Computed values

| Compound | Case | Method | Remark | Mean ICOHP of the intact In–P back bonds before modification, for surface In bonded to 1 Cl of the added atoms [eV] | Mean ICOHP of remaining indium–phosphorus back bonds after the modification at surface In attached to 1 added Cl [eV] |
|---|---|---|---|---|---|
| initially bare InP(110) surface at HCl coverage of 0.7 nm⁻² | 1.47 nm² supercell | r²SCAN+rVV10 | from a provisional projection | -4.89 | -4.31 |